Computed values

Compound & Space group & Case & Functional & Remark & Electron work function [eV] \\
\hline
TiCoPtGa & - & (100)-oriented slab, roughly 10 Å in thickness, outermost Ga sites occupied by Pb & HSE06 & - & 4.25 \\
FeRhS4 & P21/c & (010) surface, 11.0 Å film & r2SCAN & doubtful: the cells may be in different spin or electronic states, so their differences needn't come from the stated change & 4.77 \\
Zr3NbCu2 & #123 & (101) face, slab thickness = 9.3 Å & r²SCAN+D3(BJ)-ATM & - & 3.66 \\
Ta2AlC & R3m & (11-20) surface, 6.1 Å film & r2SCAN & - & 3.77 \\
Sc3Ir2Co & #65 & (010) face, slab thickness = 20.1 Å & PBEsol & - & 4.07 \\
U4ReOsAl6 & #164 & (10-10) face, slab thickness = 13.6 Å & r2SCAN & doubtful & 3.70 \\
ZrSnTeS3 & - & P at the S position (site 1 of 3) in a sheet, substituted fraction x = 1/18 & AM05 & doubtful & 5.65 \\
Hf2NbAl & #63 & (010) face, slab thickness = 4.9 Å & PBEsol & - & 3.49 \\